Calculated properties

Task: estimate the DFT-r2SCAN result for the Σ53 (6-41)[11-2] symmetric tilt grain boundary in CsCl-type IrAl (remark: not checked against measurements).
Answer: GB energy 1.624 J/m² and excess volume divided by interface area, δV 0.51 Å

Task: estimate the RPBE//rev-vdW-DF2 result for the bond scission of adsorbed HCOO that gives HCO* and O* on copper (111) (remark: not checked against measurements).
Answer: energy of reaction with all species adsorbed separately 1.99 eV

Q: What does r2SCAN+rVV10 give for an isolated slab with 6 metal-atom layers built from bulk ferroelectric Pca21 HfO$_{2}$ in the (001) orientation (c as polar axis, positive polar surface decorated with F⁻ and negative one with H⁺, areal density 1 per 26 Å² each) (remark: not checked against measurements; sensitive to the arrangement of H; the k-mesh can miss a band edge)?
A: The ionization potential E$_{vac}$ − E$_{VBM}$ at the positively polarized surface is 6.31 eV, the IP on the negative side of the polarization is 6.40 eV, the E$_{vac}$ − E$_{CBM}$ at the positive polar face is 2.41 eV, the electron affinity E$_{vac}$ − E$_{C}$ on the side with negative bound polarization charge is 2.50 eV and the computed energy band gap (counting any surface states) is 3.90 eV.

Q: What does RPBE//rev-vdW-DF2 give for splitting of CCHCHCHCO* into co-products CHCHCHC* and CO* on the (111) face of rhodium?
A: The activation energy from the adsorbed reactant is 0.53 eV.

Q: What does HSE06 on r2SCAN geometries give for an O atom (bonded to 2 In and 2 Zn; 3.12 Å from the defect) at interstitial H (charge -1; as a hydroxyl; nearest metals Zn at 2.5 Å, Ga at 2.7 Å, In at 2.9 Å, Ga at 3.3 Å and Ga at 3.6 Å) in low-density a-InGaZnO$_{4}$ (ρ = 5.24 g/cm³) (remark: such values missed their lab check; a learned potential made the glass; metals trap two of the electrons, and in HSE06 such forms are almost never as stable as charge +1; includes a lasting rearrangement of the glass)?
A: The ¹⁷O quadrupolar coupling constant C_Q is 2.24 MHz.

Q: What does transition-state theory on optB88-vdW//r2SCAN+rVV10 (no better than guessing on published processes) give for the initial uptake of Mo(CO)6 after the inhibitor 3-hexyne (100 Pa; a full layer wherever it stays) on clean W(110) vs. a-Si$_{3}$N$_{4}$ bearing 4.3 NH$_{2}$/nm² and 4.3 NH/nm² (precursor supplied at 10 Pa) (remark: r2SCAN+rVV10 missed its lab check on sticking probabilities; first steps on ideal surfaces, not a film's selectivity; one patch of a glass that a learned potential made; the limits are for a further step that takes 1 s or no time; the slab has a lower form; this approach missed its lab check on selectivity; uptake on W(110) is rough)?
A: The lower bound on the orders of magnitude by which uptake is faster on W(110) than on Si$_{3}$N$_{4}$ at 350 °C is -17.1 and the upper bound of log_10(r_W(110)/r_Si$_{3}$N$_{4}$), r = uptake rate, at 350 °C is -15.7.

Q: What does r2SCAN + T-matrix and Boltzmann transport give for the point defect P$_\text{O}$ in B4 ZnO (1E20 defects/cc, defect charge -1, free-carrier scattering off) (remark: this method missed its lab check on dopants that give free carriers; the defect's scattering is probably a little low; the change in the bonds probably reaches beyond the atoms calculated; the longest shear waves are probably too slow)?
A: The mean defect scattering rate of 0.5 THz phonons is 0.037 ns⁻¹ and the mean defect scattering rate of 1 THz phonons is 0.65 ns⁻¹.

Q: What does DFT-r2SCAN give for H trapped at a vacancy of N in hexagonal NbN in P$\bar{6}$m2, hexagonal (H neighboring 6 Nb and 2 N, vacancy creation included, reference states: H$_{2}$(g) for added H, elemental nitrogen for removed N) (remark: not checked against measurements)?
A: The dissolution energy neglecting zero-point vibrations is 4.79 eV and the ZPE-corrected solution energy is 4.79 eV.

Q: What does DFT-HSE06 give for wurtzite AlN carrying Be on the cation sublattice at 2.08% site occupancy and O on the anion sublattice at 2.08% site occupancy (0 GPa, Al$_{47}$BeN$_{47}$O quasirandom supercell, single configuration, one polar domain) (remark: the same calculation in r2SCAN+rVV10 missed its lab check)?
A: The piezoelectric charge coefficient (d33) is 5.3 pm/V, the piezoelectric charge coefficient (d31) is -2.1 pm/V, the piezoelectric charge coefficient (d15) is -2.5 pm/V and the d33,f piezo coefficient of a clamped thin film (c-axis direction) is 4.07 pm/V.

Q: What does CCSD(T)//ωB97X-D3(BJ) give for the gas-phase dissociative electron attachment e⁻ + 4-MeC6H4NH2 → C7H8N⁻ (SMILES Cc1ccc([NH])cc1) + H (parent molecule: 4-methylaniline) (remark: not checked against measurements)?
A: The 0 K thermochemical threshold energy is 2.32 eV.

Task: estimate the HISS + one-dimensional multiphonon theory with HSE06 coupling result for the point defect V$_\text{Al}$ in wurtzite AlN (total magnetic moment 2 μB for q = +1 and 3 μB for q = 0) (remark: may be a broken-symmetry spin state; such values missed their lab check badly, and real capture can be far faster).
Answer: hole-capture cross section of the 0 charge state at 300 K, direct multiphonon process 9.2e-17 cm²

Task: estimate the HISS result for a carbon dangling bond back-bonded to three silicon atoms near the interface of SiO$_{2}$ on the polar basal faces of 4H-SiC (model #4) (0.8 Å into the 4H-SiC from interface 2, the C face, (000-1), of 4H-SiC against SiO2, total charge 0, reaction: C• + H2 → C-H + H) (remark: one path at one site in one model; the products have a lower arrangement; the same calculation in HSE06 missed its lab check).
Answer: energy of the reaction-path end point relative to the neutral dangling bond and H$_{2}$ at infinite separation 0.54 eV